First-principles data

| Formula | Space group | Case | Functional | Computed VBM–CBM gap [eV] |
|---|---|---|---|---|
| ClN2Sr2 | C2/c | - | r²SCAN+SOC | 0.00 |
| CuY3Zn2 (101) | P4/mmm | 9.9 Å film | HISS | 0.00 |
| Co3Fe2Mn | P4/mmm | - | HSE06 | 0.00 |
| Ge3Mn12Si | Pm-3m | - | HSE06 | 0.00 |
| BaO3Si (001) | P212121 | 12.4 Å film | HSE06 | 5.21 |
| Co3Fe2Ni2 | - | (100)-oriented slab, about 8 Å thick (on the ordered crystal's own axes), with Ru for the outermost Fe | HSE06 | 0.00 |
| AlAs3BGa (010) | Imm2 | 11.3 Å film | HSE03 | 0.55 |
| Al2ScY | P4/mmm | - | HSE06 | 0.00 |